Computed values

Crystal, Case, Method, Remark, Result
amorphous In-Ga-Zn oxide (In:Ga:Zn = 10:1:1), "Ga atom (bonded to 4 O and 1 H; to 4 O without the defect; 1.83 Å from the defect) at an O vacancy with one H 3.3 Å away (charge -1; as H on metal; the missing O was bonded to 2 Ga and 1 Zn; the metals nearest to the vacant site are Ga at 1.6 Å, In at 2.0 Å, Ga at 2.2 Å, Zn at 3.3 Å and In at 3.7 Å)", LAK on r²SCAN geometries, "such values missed their lab check; a learned potential made the glass; it may ionize in a larger cell; metals trap two of the electrons, and in HSE06 such forms are almost never as stable as charge +1; includes a lasting rearrangement of the glass", quadrupole coupling C_Q of ⁷¹Ga -6.2 MHz
non-crystalline In-Ga oxide of metal composition In:Ga = 1:5, "Ga atom (neighbours O at 1.83, 1.90, 2.12 and 2.24 Å; H at 1.58 Å; nearest metal Ga at 2.88 Å; 1.58 Å from the defect) at an O vacancy holding two H (charge +2; as one H on metal and a hydroxyl; the missing O was bonded to 3 Ga; nearest metals Ga at 1.9 Å, Ga at 2.2 Å, Ga at 2.3 Å, In at 3.5 Å and Ga at 3.7 Å)", LAK on r²SCAN geometries, such values missed their lab check; a learned potential made the glass, quadrupole coupling C_Q of ⁷¹Ga 32.5 MHz; field-gradient asymmetry η 0.21
Ga2O3 in the amorphous state, "Ga atom (bonded to 5 O; 2.42 Å from the defect) at an O vacancy holding two H (charge +2; as one H on metal and a hydroxyl; the missing O was bonded to 3 Ga; nearest metals Ga at 1.7 Å, Ga at 2.1 Å, Ga at 2.9 Å, Ga at 3.3 Å and Ga at 3.4 Å)", HSE06 on r²SCAN geometries, such values missed their lab check; a learned potential made the glass, quadrupole coupling C_Q of ⁷¹Ga 15.9 MHz
amorphous In-Ga-Zn oxide (In:Ga:Zn = 1:3:2), "Ga atom (bonded to 4 O; 3.82 Å from the defect) at an O vacancy with one H 3.6 Å away (charge -1; as H on metal; the missing O was bonded to 1 Ga and 3 Zn; the metals nearest to the vacant site are Zn at 1.2 Å, Ga at 1.6 Å, Zn at 2.4 Å, Ga at 3.0 Å and Ga at 3.5 Å)", HSE06 on r²SCAN geometries, "such values missed their lab check; a learned potential made the glass; metals trap two of the electrons, and in HSE06 such forms are almost never as stable as charge +1; the sign means little, as η is near 1", quadrupole coupling C_Q of ⁷¹Ga -15.0 MHz
non-crystalline Ga-Zn oxide of metal composition Ga:Zn = 1:2, "Ga atom (bonded to 4 O at 1.84 to 1.87 Å), non-defective cell, melt-quench realization 4", HSE06 on r²SCAN geometries, such values missed their lab check; a learned potential made the glass, quadrupole coupling C_Q of ⁷¹Ga 10.3 MHz
amorphous Ga-Zn oxide (Ga:Zn = 2:1), "Ga atom (bonded to 4 O; 3.30 Å from the defect) at an O vacancy with one H 3.4 Å away (charge +1; as H on metal; the missing O was bonded to 2 Ga and 1 Zn; the metals nearest to the vacant site are Ga at 1.7 Å, Ga at 2.0 Å, Zn at 2.1 Å, Ga at 3.3 Å and Zn at 3.4 Å)", LAK on r²SCAN geometries, "such values missed their lab check; a learned potential made the glass; the sign means little, as η is near 1", quadrupole coupling C_Q of ⁷¹Ga 16.7 MHz
non-crystalline Ga-Zn oxide of metal composition Ga:Zn = 5:1, "Ga atom (bonded to 5 O at 1.87 to 2.23 Å), non-defective cell, melt-quench realization 6", r²SCAN, such values missed their lab check; a learned potential made the glass, quadrupole coupling C_Q of ⁷¹Ga -11.4 MHz; field-gradient asymmetry η 0.42
InGaZnO4 in the amorphous state, "Ga atom (bonded to 5 O; 3.59 Å from the defect) at an O vacancy holding one H (charge -1; as H on metal; the missing O was bonded to 2 In and 1 Zn; nearest metals In at 1.8 Å, In at 1.9 Å, Zn at 2.2 Å, Ga at 2.8 Å and Ga at 3.0 Å)", r²SCAN, "such values missed their lab check; a learned potential made the glass; the structure isn't a minimum in HSE06; it may ionize in a larger cell; metals trap two of the electrons, and in HSE06 such forms are almost never as stable as charge +1; the sign means little, as η is near 1", quadrupole coupling C_Q of ⁷¹Ga 17.2 MHz; field-gradient asymmetry η 0.98
amorphous In-Ga-Zn oxide (In:Ga:Zn = 1:1:2), "Ga atom (with a share of the trapped electrons; neighbours O at 1.86, 1.94 and 2.00 Å; nearest metal Zn at 2.47 Å; 1.85 Å from the defect) at an O vacancy (charge 0; the missing O was bonded to 2 Ga and 1 Zn; nearest metals Zn at 1.5 Å, Ga at 1.8 Å, Ga at 2.1 Å, Zn at 3.1 Å and Zn at 3.3 Å)", r²SCAN, such values missed their lab check; a learned potential made the glass; includes a lasting rearrangement of the glass, quadrupole coupling C_Q of ⁷¹Ga -19.4 MHz; field-gradient asymmetry η 0.26
a-InGaZnO (In:Ga:Zn = 2:3:1), "Ga atom (bonded to 4 O; 3.52 Å from the defect) at an O vacancy holding two H (charge 0; as two H on metals; the missing O was bonded to 2 In and 1 Ga; nearest metals Ga at 1.8 Å, In at 2.1 Å, In at 2.5 Å, Ga at 3.0 Å and Zn at 3.0 Å)", r²SCAN, such values missed their lab check; a learned potential made the glass, quadrupole coupling C_Q of ⁷¹Ga 11.4 MHz; field-gradient asymmetry η 0.62
amorphous In-Ga oxide (In:Ga = 1:1), "Ga atom (bonded to 5 O; 3.44 Å from the defect) at an O vacancy holding one H (charge -1; as H on metal; the missing O was bonded to 3 In and 1 Ga; nearest metals Ga at 1.9 Å, In at 2.4 Å, In at 2.6 Å, In at 2.7 Å and In at 3.1 Å)", HSE06 on r²SCAN geometries, "such values missed their lab check; a learned potential made the glass; it may ionize in a larger cell; metals trap two of the electrons, and in HSE06 such forms are almost never as stable as charge +1; includes a lasting rearrangement of the glass", quadrupole coupling C_Q of ⁷¹Ga 19.5 MHz
amorphous In-Ga-Zn oxide (In:Ga:Zn = 1:1:4), "Ga atom (bonded to 4 O; 3.86 Å from the defect) (the lower in coupling of 2 such) at an O vacancy with one H 3.0 Å away (charge -1; as H on metal; the missing O was bonded to 1 In and 2 Zn; the metals nearest to the vacant site are In at 1.5 Å, Zn at 1.7 Å, Zn at 2.6 Å, Ga at 3.1 Å and Zn at 3.1 Å)", r²SCAN, "such values missed their lab check; a learned potential made the glass; metals trap two of the electrons, and in HSE06 such forms are almost never as stable as charge +1", quadrupole coupling C_Q of ⁷¹Ga -23.3 MHz; field-gradient asymmetry η 0.47
a-InGaZnO (In:Ga:Zn = 2:1:3), "Ga atom (bonded to 5 O; 3.07 Å from the defect) at interstitial H (charge +1; as a hydroxyl; nearest metals Zn at 2.6 Å, Ga at 2.8 Å, In at 2.8 Å, In at 2.8 Å and Ga at 2.9 Å)", HSE06 on r²SCAN geometries, such values missed their lab check; a learned potential made the glass; includes a lasting rearrangement of the glass, quadrupole coupling C_Q of ⁷¹Ga -4.4 MHz
a-InGaZnO (In:Ga:Zn = 2:1:2), "Ga atom (bonded to 4 O at 1.81 to 1.92 Å), non-defective cell, melt-quench realization 5", HSE06 on r²SCAN geometries, "such values missed their lab check; a learned potential made the glass; the sign means little, as η is near 1", quadrupole coupling C_Q of ⁷¹Ga 20.0 MHz
non-crystalline Ga-Zn oxide of metal composition Ga:Zn = 1:1, "Ga atom (bonded to 4 O at 1.82 to 1.90 Å) (the higher in coupling of 2 such), non-defective cell, melt-quench realization 6", HSE06 on r²SCAN geometries, such values missed their lab check; a learned potential made the glass, quadrupole coupling C_Q of ⁷¹Ga 25.7 MHz
non-crystalline In-Ga oxide of metal composition In:Ga = 1:2, "Ga atom (bonded to 4 O at 1.81 to 1.87 Å), non-defective cell, melt-quench realization 7", r²SCAN, such values missed their lab check; a learned potential made the glass, quadrupole coupling C_Q of ⁷¹Ga -14.9 MHz; field-gradient asymmetry η 0.45